Calculated properties

A Zn atom (bonded to 5 O; 3.21 Å from the defect) at an O vacancy holding two H (charge 0; as two H on metals; the missing O was bonded to 2 In and 1 Zn; nearest metals In at 2.0 Å, Zn at 2.1 Å, In at 2.1 Å, Zn at 3.6 Å and Zn at 3.6 Å) in low-density amorphous InGaZnO4 (5.53 g/cm³) was studied in r2SCAN (remark: not checked against measurements; a learned potential made the glass; with the core hole its sign may differ), where its initial-state Zn 1s core-level shift (CLS) from the mean Zn binding energy in the defect-free film equals 0.21 eV and its initial-state Zn 1s core-level shift (CLS) from the same atom's binding energy in the pristine structure equals 0.21 eV.
Within r2SCAN, a Zn atom (bonded to 4 O and 1 H; to 4 O without the defect; 1.79 Å from the defect) at an O vacancy holding one H (charge -1; as H on metal; the missing O was bonded to 1 In and 3 Zn; nearest metals Ga at 1.5 Å, In at 1.8 Å, Zn at 2.5 Å, Zn at 2.6 Å and Zn at 3.3 Å) in amorphous mixed oxide of indium, gallium and zinc in the atomic proportions 1:1:4 (remark: not checked against measurements; a learned potential made the glass; metals trap two of the electrons, and in HSE06 such forms are almost never as stable as charge +1; without the cell's charged background, about 0.2 eV higher per unit of positive charge; with the core hole its sign may differ) is found to have an initial-state Zn 1s core-level shift (CLS) from the mean Zn binding energy in the defect-free film of -0.04 eV and an initial-state Zn 1s core-level shift (CLS) from the same atom's binding energy in the pristine structure of 0.23 eV.
A Zn atom (bonded to 4 O; 3.10 Å from the defect) at an O vacancy holding two H (charge +2; as one H on metal and a hydroxyl; the missing O was bonded to 1 Ga and 3 Zn; nearest metals Ga at 1.8 Å, Zn at 2.1 Å, Zn at 2.3 Å, Zn at 2.8 Å and Zn at 3.3 Å) in amorphous mixed oxide of indium, gallium and zinc in the atomic proportions 1:3:6 was studied in r2SCAN (remark: not checked against measurements; a learned potential made the glass; the structure isn't a minimum in HSE06; without the cell's charged background, about 0.2 eV higher per unit of positive charge; with the core hole its sign may differ), where its initial-state Zn 1s core-level shift (CLS) from the mean Zn binding energy in the defect-free film equals 0.38 eV and its initial-state Zn 1s core-level shift (CLS) from the same atom's binding energy in the pristine structure equals 0.02 eV.
A Zn atom (bonded to 4 O; 3.58 Å from the defect) at an O vacancy (charge 0; the missing O was bonded to 2 In and 2 Zn; nearest metals Zn at 1.7 Å, In at 1.8 Å, In at 2.5 Å, Zn at 2.6 Å and Zn at 3.5 Å) in amorphous mixed oxide of indium, gallium and zinc in the atomic proportions 1:1:2 was studied in r2SCAN (remark: not checked against measurements; a learned potential made the glass; with the core hole its sign may differ), where its initial-state Zn 1s core-level shift (CLS) from the mean Zn binding energy in the defect-free film equals 0.12 eV and its initial-state Zn 1s core-level shift (CLS) from the same atom's binding energy in the pristine structure equals 0.19 eV.